Simulation summary

Q: What does r2SCAN meta-GGA give for the 4f core orbital of bismuth in cubic BiKO3 (Pn-3) (reference: bismuth, in space group 166)?
A: The core-level binding energy referenced to the VBM is 156.42 eV, the core-level shift is -0.58 eV, the ΔBE (initial-state contribution) is -1.77 eV and the final-state screening contribution to the chemical shift is 1.19 eV.

Task: estimate the HSE06 hybrid DFT result for the 3d5/2 core orbital of tin in O8Sn3Ti (Immm).
Answer: core-level binding energy referenced to the VBM 481.09 eV

Task: estimate the r2SCAN meta-GGA result for the 2p core orbital of phosphorus in Cu3O16P4Sr3 (P2_1/c) (reference: CoP, in space group 62).
Answer: core-level binding energy referenced to the VBM 131.54 eV, core-level shift 2.04 eV, ΔBE (initial-state contribution) -0.51 eV and final-state screening contribution to the chemical shift 2.55 eV

Task: estimate the r2SCAN meta-GGA result for the 1s core orbital of oxygen in HfO8Te3 (Ia-3) (reference: IrO2, in space group 136).
Answer: core-level binding energy referenced to the VBM 528.26 eV, core-level shift -1.74 eV, ΔBE (initial-state contribution) -3.20 eV and final-state screening contribution to the chemical shift 1.46 eV